DFT results

r2SCAN predicts that ThV₂O₇ [I4/mmm, No. 139] has a calculated E_gap of 1.26 eV. r²SCAN+U predicts that perovskite CdVO₃ has a largest site-resolved magnetic moment of 0.79 Bohr magnetons, a Js of 0.00 T and an energy advantage of parallel spin alignment over the best alternative arrangement of -19 meV per magnetic atom. In the lab, DyH2 (Fm-3m) shows a formation enthalpy of -52.7 kcal/mol (from dissociation pressures). PBE gives dysprosium dihydride [Fm3̄m, No. 225] a heat of formation of -0.69 eV atom⁻¹. r2SCAN gives BaHf(BO₃)₂ [R3̄c, No. 167] a shear modulus of elasticity of 38 GPa and a Young's modulus E of 101 GPa. PBE gives Ba2NdBiO6 [P21/c] (remark: 4f moments left out) a net spin moment of 0.00 μB/atom. r²SCAN+rVV10 predicts that MgSeO3 [R-3] has a cell volume per atom of 13.0 Å³ per atom. r2SCAN predicts that RuTc(PO₄)₃ [R3̄, No. 148] has a density of 3.62 g/cm³ and a cohesive energy of the solid of 5.28 eV atom⁻¹. PBE predicts that Ni2(OH)3Br [P21/m] has a density of 3.83 g/cm³, an energy above the convex hull of competing phases of 81 meV per atom and a cohesive energy of the solid of 3.80 eV atom⁻¹.